Computed values

At the a search for surface states (r²SCAN+rVV10) level, Cu2InGaTe2Se2 in C2 (remark: may differ on a face or cut of like energy) shows a calculated surface Eg with a semi-local functional of 0.35 eV.

According to DFT-r2SCAN, tetragonal Pt-Al-Sn compound Pt₁₅AlSn₄ in P4/mmm has a bulk modulus B0 of 226 GPa.

According to r²SCAN for the defects, against the other code's G0W0 band edges, BiScO4 in P2/c has a p-type pinning level above the G0W0 valence band edge of 1.75 eV and an n-type pinning energy below the G0W0 conduction band minimum of 0.02 eV.

At the DFT-r2SCAN level, hexagonal Hf₃GeC₂ in P6₃/mmc shows a G of 130 GPa and a modulus of elasticity in tension of 316 GPa.

According to DFT-HSE06, wolframite-type NiMoO4 in P2/c has a mean atomic volume of 11 Å^3/atom.

According to r²SCAN+U, triclinic Zn₂V₄O₉ (zinc vanadium oxide) in P1̄ has a calculated density of 5.26 g/cm3 and an E_compound − E_competing phases of 59 meV/atom.

According to HSEsol, orthorhombic Zn₁₆Be₁₆Te₃₁S in Imm2 has a mean atomic volume of 25 Å^3/atom.

At the DFT-r2SCAN level, cubic TiV₃N₄ (titanium vanadium nitride) in Pm3̄m shows a largest local moment of 1.34 μB, a Js of 0.00 T, a magnitude of the spin polarisation P at the Fermi energy of 0.00 % and an energy advantage of parallel spin alignment over the best alternative arrangement of -181 meV per magnetic atom.

At the derived from a search for surface states (r²SCAN) level, Ag2CdSiTe2S2 in C2 (remark: may differ on a face or cut of like energy) shows a fraction of the bulk semilocal band gap retained at the surface of 100 %.

At the DFT-r2SCAN level, a (101)-oriented surface of tetragonal AgHg₂InS₄ (silver mercury indium sulfide) in I4̄2m shows a surface formation energy of 0.3 J/m².

At the r²SCAN+rVV10 level, double perovskite Ba₂HoSbO₆ shows a mean atomic volume of 15 Å^3/atom.

According to DFT-HSE06, rhombohedral Sr₆MgHf(BO₃)₆ in R3̄ has a calculated electronic band gap of 6.7 eV.

At the r²SCANh level, triclinic Ag₄GaIr₃(SO₄)₈ in P1̄ shows a formation energy of -1.2 eV atom⁻¹.

At the DFT-r2SCAN level, cubic V-Ru-Ga compound V₆RuGa in Pm3̄ shows a G of 91 GPa and a modulus of elasticity in tension of 239 GPa.

At the r²SCAN+rVV10 level, orthorhombic ZnSnF₄ (zinc tin fluoride) in Pnna shows an average surface energy of the equilibrium crystal shape of 0.36 J/m², a fraction of the Wulff shape covered by the predominant {hkl} family of 34 %, a flatness of the crystal's equilibrium form of 1.187, an elongation of the equilibrium morphology of 1.35, a sphericity of the Wulff shape of 0.90 and an energy of formation of a 5 nm nanocrystal of -2.468 eV atom⁻¹.

At the r²SCAN+rVV10 level, a (010)-oriented surface of monoclinic Cu₂InTe₃ (copper indium telluride) in Cc shows a surface formation energy of 0.5 J/m².